Simulation summary

crystal & symmetry & case & theory & remark & result \\
\hline
fluorinated alpha-Al2O3(0001), 10.2 F/nm² & - & ligand transfer F* + Zn(CH3)2 → CH3* + ZnF(CH3), which hands CH3 to a top Al atom (originally bonded to 2 O and 2 F), A = 1.37 nm² per surface cell & r²SCAN+rVV10 & the starting site has a lower form & zero-point correction to the activation barrier from the adsorbed state 0.00 eV; ZPE correction to the transition-state energy (vs. separated reactants) 0.04 eV; zero-point energy correction to the pre-reaction adsorption energy 0.04 eV; ΔZPE of reaction (separated reactants → separated products) 0.00 eV \\
unsupported (100) thin film of fluorite-structured CeO2 (Fm-3m) with 6 cation layers & - & HCl uptake: 1 per 29 Å² per face & r²SCAN+rVV10 & not checked against measurements & ⟨q_Bader⟩ of cations in cation layer 1 (surface layer = 1, average of both faces) 2.35 e; ⟨q_Bader⟩ of cations in cation layer 2 (surface layer = 1, average of both faces) 2.38 e; ⟨q_Bader⟩ of cations in cation layer 3 (surface layer = 1, average of both faces) 2.38 e \\
monoclinic HfO2 & #14 & (Lu_Hf + Ti_Hf) complex, charge 0, spin 1/2, about C1 symmetry, nucleus: Hf with 7 O at 2.04 to 2.23 Å, 2.23 Å from the atom with the most spin & PBEsol on HSE06 geometries & hardly checked against measurements for such a metal; the isotropic part lacks core polarization & Hf-177 isotropic HFCC -10.5 MHz; ¹⁷⁷Hf anisotropic hyperfine parameter b (A∥ = a + 2b) -0.30 MHz \\
wurtzite AlN & - & (Ga_Al + Li_Al) complex, charge +1, spin 3/2, about Cs symmetry, nucleus: Li with 4 N at 2.01 to 2.10 Å, part of the defect, 2.09 Å from the atom with the most spin & HSE06 & - & isotropic HFCC of ⁷Li -3.37 MHz; anisotropic ⁷Li hyperfine constant b (A∥ = a + 2b) -1.08 MHz; C_Q(⁷Li) 0.13 MHz; Voronoi atomic spin population ρ 0.126 electrons; s contribution to the site's PAW-sphere spin magnetisation -0.001 electrons; spin-up minus spin-down p occupation in the atom's PAW sphere 0.019 electrons \\
the aqueous cleavage of the In-N bond of InCl2(H2O)-NHIn(OH)2(H2O) (a cluster model of InN) by H3PO4 & - & 3 further explicit waters, etchant at 1 mol/L, a path on which the metal first binds the new group & r²SCAN-D4/SMD//B3LYP-D4 & this method missed its lab check; includes the metal's uptake of water; the metal may hold too few waters; forms with a further bridge, which can be much lower, were left out & ΔG of the reactant complex vs. separated reactants (25 °C) -67.7 kJ mol⁻¹; ΔG_TS1 relative to the sum of the isolated reactants (In–O bond making, T = 25 °C) -63.6 kJ mol⁻¹; ΔG(INT1) at 25 °C relative to separated reactants (scissile bond intact, incoming non-water ligand coordinated to the metal) -89.9 kJ mol⁻¹; Gibbs free energy of TS2 (In–O bond formation) relative to the separated reactants at 25 °C -80.9 kJ mol⁻¹; Gibbs free energy of the second intermediate (bond intact, new non-water ligand on the metal) relative to the separated reactants at 25 °C -81.7 kJ mol⁻¹; Gibbs energy of the third transition state relative to the separated reactants (In-N breaks, In-O breaks and H transfer, 25 °C) -21.0 kJ/mol \\
*CH3CH2CHCH2 → *CH3CHCHCH2 + *H over Ir(100) & - & - & RPBE//rev-vdW-DF2 & not checked against measurements & reaction energy at infinite separation of the adsorbed species -0.46 eV \\
uncovered (100) face of copper & - & In atom (in CH3In; bonded to C, and to 4 Cu of the surface) of reacted InMe3 (split into CH3In (on Cu) and 2 × CH3 (on Cu)), 0.99 nm⁻² coverage & r²SCAN on r²SCAN+rVV10 geometries & other products may be lower & Q_Bader of In (ground state) 0.73 e; q_Bader(In) with the core hole (hole charge included) 0.68 e; extra electrons in the adsorbate's Bader volumes with the core hole relative to the ground state (overestimate of charge transfer) 1.04 \\
aqueous conversion of [Y(C2H7O7P2)(H2O)6]²⁺ (square antiprismatic, singlet, ligand bound by 2 phosphoryl O, protonated at alcohol O and phosphoryl O ×3) to [Y(C2H7O7P2)(H2O)7]²⁺ (dodecahedral, singlet, ligand bound by 1 phosphoryl O, protonated at alcohol O and phosphoryl O ×3) & - & balanced by liquid water; ligand, in any protonation state: 1-hydroxyethane-1,1-diphosphonate & ωB97M-V/SMD//B3LYP-D4 with no outer waters & not checked against measurements & standard Gibbs energy change at 25 °C 8.7 kJ mol⁻¹ \\
bare Al(111) & - & Si atom (bonded to 4 O) of intact adsorbed Si(OEt)4, coverage 0.91 per nm² & RPBE ΔSCF on r²SCAN+rVV10 geometries & its lab check passed, but had no case like this; the hole is probably overscreened in this small cell & E_B(Si 2p3/2) (E_F = 0, calibrated to one experimental line) 103.59 eV \\
a single N adatom on Ru(10-10) & - & - & GGA-PBEsol & the same calculation in r2SCAN+rVV10 missed its lab check on barriers & E_a for hopping along the fast-diffusion direction 0.682 eV \\
thermal ALD of CuAl2 on Al-terminated θ-CuAl2(001) from Cu(hfac)(cod), then Al(CH3)2Cl, then H2 & - & doses: 10 Pa for 2 s then 100 Pa for 10 s then 100 Pa for 10 s, with 5 s purges, cod: 1,5-cyclooctadiene, hfac: hexafluoroacetylacetonate & a mean-field microkinetic model on optB88-vdW//rev-vdW-DF2 (worse than guessing on published processes) & this model missed its lab check; the precursor already loosens a ligand as it lands; the model has no sink for the precursor's carbon, so any that stays limits growth; saturation is unsure, as dense layers rebuild the surface; no growth of CuAl2, with solid C favoured; that may be false, as this functional puts deposition too far uphill & net Al growth per cycle at 300 °C 0.00 atoms/nm²; net Cu growth per cycle at 300 °C 0.00 atoms/nm² \\
P on Si's site near the interface of nitrided SiO2 on the polar faces of 4H-SiC & - & d = 0.7 Å into 4H-SiC, interface 1, 4H-SiC (0001) (Si face)/nitrided SiO2 & TASK & one site in one model; shallow levels aren't counted & stable charge state q at E_F = E_V (4H-SiC) 1 e; stable charge state for E_F at the 4H-SiC conduction band minimum -1 e \\
zinc-blende GaP & - & Hf_Ga center, total magnetic moment 0 μB for q = +1 and 1 μB for q = 0 & r²SCAN & such barriers missed their lab check, and real ones can be far lower & Marcus barrier height for electron trapping at the defect with charge +1 0.74 eV \\
amorphous InGaZnO_x (In/Ga/Zn molar ratio 1/2/1) & - & Ga atom (bonded to 4 O and 1 H; to 4 O without the defect; 1.75 Å from the defect) at an O vacancy with one H 3.9 Å away (charge -1; as H on metal; the missing O was bonded to 1 In, 2 Ga and 1 Zn; the metals nearest to the vacant site are Ga at 1.8 Å, In at 2.0 Å, In at 2.2 Å, Zn at 2.5 Å and In at 3.2 Å) & LAK on r²SCAN geometries & such values missed their lab check; a learned potential made the glass; the structure isn't a minimum in HSE06; metals trap two of the electrons, and in HSE06 such forms are almost never as stable as charge +1 & ⁷¹Ga QCC (C_Q) 11.8 MHz \\
a shorted capacitor of polar (Pca21) Hf0.5Zr0.5O2 (001) between Ti-ended TiC(111) electrodes & - & 8 cation planes thick, ordered alloy, rock-salt TiC strained to fit the film, abrupt single-domain model, polarization counted from cubic fluorite & TASK on r²SCAN+rVV10 geometries & the same calculation in r2SCAN+rVV10 missed its lab check; includes any change in the interface's bonding & change in electron Schottky barrier height on polarization reversal (P away from minus toward the electrode) 0.61 eV \\
amorphous In-Zn oxide (In:Zn = 1:5) & - & O atom (bonded to 4 Zn; 3.71 Å from the defect) at an O vacancy (charge +2; the missing O was bonded to 2 In and 2 Zn; nearest metals Zn at 2.0 Å, In at 2.4 Å, Zn at 2.6 Å, In at 2.9 Å and Zn at 3.3 Å) & r²SCAN & such values missed their lab check; a learned potential made the glass & ¹⁷O quadrupolar coupling constant C_Q -2.32 MHz; EFG tensor asymmetry 0.53 \\